Simulation summary

Q: What does PBE give for a freestanding sheet of indium monotelluride?
A: The valence band maximum below the vacuum level is 5.0 eV.

Q: What does PW91 give for a freestanding sheet of SnGeBi4Se8?
A: The valence band maximum below the vacuum level is 5.4 eV.

Task: estimate the PBE result for a sheet of BiTeI (-0.75% biaxial strain in its plane) (remark: doubtful).
Answer: valence band maximum below the vacuum level 5.6 eV

Q: What does PBEsol give for a sheet of SnS2 (+3% biaxial strain in its plane)?
A: The valence band maximum below the vacuum level is 6.9 eV.

Q: What does r²SCAN+D3(BJ) give for a freestanding sheet of Sb2SeTe2 (-1.5% uniaxial strain along a shortest lattice vector) (remark: doubtful)?
A: The valence band maximum below the vacuum level is 5.0 eV.

Q: What does WC give for a freestanding sheet of Zr4SSe7 (+1.5% biaxial strain in its plane)?
A: The valence band maximum below the vacuum level is 5.8 eV.

Q: What does PBE give for a freestanding sheet of indium monoselenide?
A: The valence band maximum below the vacuum level is 6.1 eV.

Task: estimate the PBE result for a freestanding sheet of tin diselenide (+3% biaxial strain in its plane).
Answer: valence band maximum below the vacuum level 6.3 eV

Task: estimate the LDA result for a freestanding sheet of tin selenide.
Answer: valence band maximum below the vacuum level 4.4 eV

Task: estimate the r2SCAN result for a freestanding sheet of Sb2Se2Te (+0.75% biaxial strain in its plane) (remark: doubtful).
Answer: valence band maximum below the vacuum level 5.6 eV

Q: What does PBEsol give for a freestanding sheet of Cr2F3Cl3 (+0.8% uniaxial strain in its plane, at right angles to a shortest lattice vector) (remark: doubtful)?
A: The valence band maximum below the vacuum level is 6.2 eV.

Task: estimate the PBE result for a freestanding sheet of SnTiF8.
Answer: valence band maximum below the vacuum level 10.7 eV

Task: estimate the PBE result for a sheet of HfSSe.
Answer: valence band maximum below the vacuum level 5.8 eV

Task: estimate the PBE result for a sheet of ZnSnO2 (remark: doubtful).
Answer: valence band maximum below the vacuum level 4.2 eV

Q: What does optB88-vdW give for a sheet of GeSe (-1.6% uniaxial strain in its plane, at right angles to a shortest lattice vector) (remark: doubtful)?
A: The valence band maximum below the vacuum level is 6.2 eV.

Task: estimate the HSE06@PBE result for a freestanding sheet of NbBiS2Se2 (+1.5% biaxial strain in its plane) (remark: doubtful).
Answer: valence band maximum below the vacuum level 5.7 eV